DFT results

InGaB2N4 [P1] | MACE-MPA-0 (machine-learned potential) | mean atomic volume: 9 Å³ per atom